{"compound": "Co₅Mg₄Ru₃", "space_group": "P6̄m2, no. 187", "method": "r2SCAN", "density [g/cm³]": 6.75, "energy above competing phases [meV/atom]": 146, "cohesive energy [eV/atom]": 4.04, "states at Fermi level [per eV per atom]": 0.83}
{"compound": "N₂Ta₂Zr(011̄5)", "space_group": "R3̄m, no. 166", "method": "PBEsol", "surface energy [J/m2]": 1.92}